[Meep, on r2SCAN+U] CuCr2O4 (cupric chromite) (I41/amd, #141), gap: own, wavelength: 242, period: 125, width: 38, height: 188: extinction ratio of the wire-grid polariser at a wavelength of 242 nm = 20.3 dB, wire grid polarizer transmission (242 nm) = 25 %